Computed values

Ti on Hf's site next to interstitial F in monoclinic HfO2 (space group P21/c) (charge -2, spin 1/2, about C1 symmetry, nucleus: Hf with 7 O at 2.02 to 2.27 Å, 3.34 Å from the atom with the most spin) was studied in HSE06 hybrid DFT (remark: hardly checked against measurements for such a metal; the isotropic part lacks core polarization), where its smallest-magnitude principal value of the ¹⁷⁷Hf hyperfine tensor equals 3.94 MHz, its hafnium-177 hyperfine interaction tensor eigenvalue with the middle absolute value equals 4.25 MHz and its hafnium-177 hyperfine interaction tensor eigenvalue farthest from zero equals 4.49 MHz.